Simulation summary

As measured, unstrained AlSb (F-43m) has a smallest direct gap of 2.21 eV (298 K). DFT (LDA) gives wurtzite aluminum antimonide (-2.25% biaxial strain in the (0001) plane, other dimensions held) a theoretical E_g^dir of 1.258 eV.
SevenNet-0 (machine-learned potential) gives WVN in C2/m, #12 a bulk modulus B_0 of 381 GPa.
r2SCAN+D3(BJ) gives VHfS3Se in P3m1, #156 a formation energy of -1.39 eV atom⁻¹.
DD-RSH-CAM+SOC predicts that Zn2Ge2P2SbAs in P1 has a theoretical energy gap of 1.10 eV.